According to transition-state theory on PBEsol, a single Au adatom at an A step (with a square microfacet) of Ru(0001) (remark: the same calculation in r2SCAN+rVV10 missed its lab check on barriers; only a scale, as the barrier is under 3 kT) has an adatom jump rate per path on the terrace at 250 °C of 7.9e+10 s⁻¹ and an adatom jump rate per path on the terrace at 400 °C of 1.4e+11 s⁻¹. According to transition-state theory on RPBE with PBEsol's prefactor, a lone Zn adatom at a square-microfaceted A step on Rh(111) (remark: the same calculation in r2SCAN+rVV10 missed its lab check on barriers) has an adatom jump rate per path on the terrace at 25 °C of 6e+10 s⁻¹. According to transition-state theory on RPBE with r2SCAN+rVV10's prefactor, a single Fe adatom at a triangular-microfacet step edge (B step) on the (111) face of Ir (remark: the same calculation in r2SCAN+rVV10 missed its lab check on barriers) has an adatom jump rate per path on the terrace at 25 °C of 2.6e+08 s⁻¹, an adatom jump rate per path on the terrace at 100 °C of 1.7e+09 s⁻¹, an adatom jump rate per path on the terrace at 250 °C of 1.4e+10 s⁻¹ and an adatom jump rate per path on the terrace at 400 °C of 4.7e+10 s⁻¹. According to transition-state theory on RPBE with r2SCAN+rVV10's prefactor, a lone Mo adatom at a square-microfaceted A step on Al(111) (remark: the same calculation in r2SCAN+rVV10 missed its lab check on barriers; the adatom is metastable, as it's lower once it enters or rearranges the surface) has an adatom jump rate per path on the terrace at 25 °C of 1e+09 s⁻¹, an adatom jump rate per path on the terrace at 100 °C of 5.2e+09 s⁻¹, an adatom jump rate per path on the terrace at 250 °C of 3.4e+10 s⁻¹ and an adatom jump rate per path on the terrace at 400 °C of 9.8e+10 s⁻¹. At the transition-state theory on PBEsol level, a lone Pd adatom at a step of V(110) whose edge runs along a close-packed row (remark: the same calculation in r2SCAN+rVV10 missed its lab check on barriers) shows an adatom jump rate per path on the terrace at 25 °C of 2.4e+06 s⁻¹, an adatom jump rate per path on the terrace at 100 °C of 3.6e+07 s⁻¹, an adatom jump rate per path on the terrace at 250 °C of 7.8e+08 s⁻¹ and an adatom jump rate per path on the terrace at 400 °C of 4.3e+09 s⁻¹. According to transition-state theory on PBEsol, a lone Al adatom at a square-microfaceted A step on Ti(0001) (remark: the same calculation in r2SCAN+rVV10 missed its lab check on barriers; only a scale, as the barrier is under 3 kT) has an adatom jump rate per path on the terrace at 250 °C of 3.3e+11 s⁻¹ and an adatom jump rate per path on the terrace at 400 °C of 5.9e+11 s⁻¹. At the transition-state theory on r2SCAN+rVV10 level, a single Zr adatom at a close-packed step of Pt(100) (remark: this method missed its lab check on barriers; the adatom is metastable, as it's lower once it enters or rearranges the surface; the program warned about an electronic state) shows an adatom jump rate per path on the terrace at 25 °C of 2.1e-12 s⁻¹, an adatom jump rate per path on the terrace at 100 °C of 1.5e-07 s⁻¹, an adatom jump rate per path on the terrace at 250 °C of 0.052 s⁻¹ and an adatom jump rate per path on the terrace at 400 °C of 61 s⁻¹. At the transition-state theory on PBEsol level, a lone Mg adatom at a square-microfaceted A step on Pd(111) (remark: the same calculation in r2SCAN+rVV10 missed its lab check on barriers) shows an adatom jump rate per path on the terrace at 25 °C of 1.4e+11 s⁻¹.